DFT results

Compound & Space group & System & Functional & Remark & Result \\
\hline
phenol adsorbed on bare NiAl(110) & - & coverage 1.08 per nm², intact & vdW-DF2 & the same calculation in r2SCAN+rVV10 missed its lab check & ΔE_ads (negative means binding) -0.51 eV \\
reaction of adsorbed NH3 with adsorbed O to give adsorbed NH2 and adsorbed OH on Ni-terminated δ-Ni2Si(100), indexed with b < a < c & - & - & rev-vdW-DF2 & - & stretched N-H bond length in the TS geometry (bond breaking) 1.36 Å; H-O bond length in the transition state (forming bond) 1.19 Å; ν‡ (magnitude of the imaginary frequency, fixed slab) 892 1/cm; Q_ads^TS (Bader, net) -1.42 e; zero-point energy contribution to the forward activation barrier -0.14 eV \\
gas-phase dissociative electron attachment e⁻ + Ir(acac) → Ir⁻ + acac & - & acac: acetylacetonato & B2GP-PLYP-D3(BJ)//ωB97X-D3(BJ) & not checked against measurements & minimum energy thermochemically required for the reaction at 0 K 1.87 eV \\
rhombohedral FOY & R-3m & P at the F position (P_F) & DD-RSH-CAM & - & maximum stable charge state 6 e; lowest value of q among the stable charge states -2 e \\
clean Si(001)-2×1, with one As atom in the nearest like top site that isn't bonded to the site & - & reaction PH3(g) → PH2* + H* (dissociative adsorption) at the two atoms of one dimer (bare Si and bare Si), 2.36 nm² cell & r2SCAN+rVV10 & not checked against measurements & ΔE_rxn from the separated reactants to the product -2.43 eV \\
reaction IrCp(CO)2* → Ir(cyclo[CCHCHCHCH])(CO)2* + H* on Ir(111) & - & - & rev-vdW-DF2 & - & stretched C-H bond length in the TS geometry (bond breaking) 1.44 Å; ν‡ (magnitude of the imaginary frequency, fixed slab) 711 1/cm; Q_ads^TS (Bader, net) -0.12 e; zero-point energy contribution to the forward activation barrier -0.14 eV \\
reaction of H2O2 with Ga(OH)2(H2O)–OGa(OH)2(H2O) (model compound for Ga2O3) in water that cleaves the Ga–O linkage but not the reagent's O–O bond & - & 3 further explicit waters, etchant at 1 mol/L, a path on which the metal first binds the new group & LC-ωPBE-D3(BJ)/SMD//B3LYP-D4 & this method missed its lab check; the metal has fewer neighbors than in many solids, so may react far more easily than its film; the metal may hold too few waters; ωB97M-V's barriers on metals are below measured ones; forms with a further bridge, which can be much lower, were left out & Gibbs energy of activation at 25 °C taken as the largest increase from the reactants or any preceding minimum 40.6 kJ mol⁻¹; log10 of the per-bond transition state theory rate in s⁻¹ at 25 °C in 1 M etchant 5.7 \\
monoclinic (P21/c) ZrO2 with Ce on 6.25% of the cation sites & - & clamped to the polar phase's (111) plane at +1% biaxial strain, in its own lowest orientation, one quasi-random Zr30Ce2O64 cell & HSE06 on r2SCAN+rVV10 geometries & not checked against measurements & calculated band-gap energy (counting any defect levels) 4.27 eV \\
amorphous SiO2 surface with an OH density of 4.1 nm⁻² & - & reaction [C4H9O3P]H* + MoCl5 → [C4H9O3P]MoCl4* + HCl at a full inhibitor layer of butylphosphonic acid (bound by BuPO3H2 + OH* → PC4H10O3* + H2O; 3.4 per nm²), 1.45 nm² cell, gas at 10 Pa & transition-state theory on rev-vdW-DF2//r2SCAN+rVV10 & not checked against measurements; a chelated product may be lower; an unconfirmed saddle; one patch of a glass that a learned potential made; the slab has a lower form; with estimated vibrations & log10 of the reverse rate constant in s⁻¹ at 400 °C 8.0 \\
Si(100)-(2×1), with one Cl on each dimer atom & - & etch step (*Ge)2SiCl2 + Cl2(g) → (*Ge)SiCl3 + *GeCl (Cl2 breaking the Si-Ge back bond; once the site has reacted with 1 Cl2; Ge in place of two of the site's Si neighbours), 1.18 nm² cell & transition-state theory on rev-vdW-DF2//r2SCAN+rVV10 & r2SCAN+rVV10 missed its lab check on barriers; a lower path may exist; includes the strain of a crowded layer & common logarithm of the reaction frequency per free site in s⁻¹ at 25 °C, gas supplied at 1 Torr -4.2; common logarithm of the reaction frequency per free site in s⁻¹ at 250 °C, gas supplied at 1 Torr -1.4; common logarithm of the reaction frequency per free site in s⁻¹ at 600 °C, gas supplied at 1 Torr 0.2; lg(k/s⁻¹) at 25 °C, reactant already adsorbed 3.1; lg(k/s⁻¹) at 250 °C, reactant already adsorbed 6.6 \\
hydroxylated monoclinic HfO2(-111), with 2.3 terminal OH and 2.3 bridging OH per nm² & - & surface O atom (bonded to H and Hf, and to Hf of the adsorbate; 0.3 Å above the adsorbate-free surface's top heavy atom) beside the adsorbed product of the step O-HfI3* + H2O → O-HfI2(OH)* + HI (earlier: HfI4 binds at O-H and loses I as HI), coverage 0.76 per nm² & PBEsol ΔSCF on r2SCAN+rVV10 geometries & its lab check passed, but had no case like this; the product may have lower forms & oxygen 1s ionisation energy referred to the adsorbate-free surface's vacuum level after calibration against a single measured line 536.76 eV; ΔBE(O 1s) vs. the substrate peak 1.41 eV \\
neutral hydrolysis of the Ge–H bond of SiGe in aqueous media (cluster model: Ge(SiH3)3–H) & - & 3 further explicit waters, in pure water, direct path with no adduct & LC-ωPBE-D3(BJ)/SMD//B3LYP-D4 & this method missed its lab check; the change with temperature is unreliable; ωB97M-V's barriers for Ge and SiGe are far above those from measured etch rates & log10 of the Eyring rate constant per bond (s⁻¹) in pure water at 80 °C -17.8; log10 of the Eyring rate constant per bond (s⁻¹) in pure water at 160 °C -13.5 \\
V_O near the a-HfO2/1L-WSe2 interface & - & 6.3 Å into the amorphous HfO2 from interface 2, at a site bonded to 3 Hf & HSE06+D3(BJ) & one site in one model & total spin magnetisation in charge state 0 0.00 μ_B; R_min(Hf-Hf) across the vacancy (charge 0) 3.21 Å \\
α-Ga2O3 & R-3c & Si at the Ga position (Si_Ga), with the pure elements as reservoirs & r2SCAN with HSE06 band edges & not checked against measurements & energy of defect formation with the Fermi level at the gap centre -2.51 eV; stable charge state q at midgap EF 1 e \\
wurtzite-type AlN with yttrium substituted on 16.7% of the cation sites & - & (0001) film at +3% biaxial strain, one quasi-random Al40Y8N48 cell, single domain & PBEsol & the same calculation in r2SCAN+rVV10 missed its lab check & piezoelectric strain coefficient d33,f of a clamped thin film, normal to the film plane 11.85 pm/V \\
bare W(110) & - & reaction Hf(NEtMe)4 → C12H31HfN4* + H* (by C-H scission; Hf(NEtMe)4 = tetrakis(ethylmethylamido)hafnium) at a full inhibitor layer of butylphosphonic acid (bound by BuPO3H2 → PC4H10O3* + ½ H2; 5.4 per nm²), less one molecule per cell,, 1.48 nm² cell, gas at 10 Pa & transition-state theory on r2SCAN+rVV10 & not checked against measurements; a higher saddle may lie on the way; an unconfirmed saddle; assumes that the H is carried off; the reference layer relaxed to a lower form; with estimated vibrations & lg(r_net / s⁻¹) per site, competing pathways excluded, T = 150 °C -27.0; lg(r_net / s⁻¹) per site, competing pathways excluded, T = 250 °C -23.3; lg(r_net / s⁻¹) per site, competing pathways excluded, T = 350 °C -20.7 \\